First-principles data

compound & method & remark & ΔE_rxn (species adsorbed separately) [eV] \\
\hline
adsorbed BCl + adsorbed H → adsorbed HCl + adsorbed B over Mo(321) & r2SCAN+rVV10//rev-vdW-DF2 & not checked against measurements & 2.12 \\
splitting of surface-bound Al(CH3) into one aluminum adatom and adsorbed CH3 on the (111) face of nickel & RPBE//rev-vdW-DF2 & this method puts whole depositions too far uphill & 1.10 \\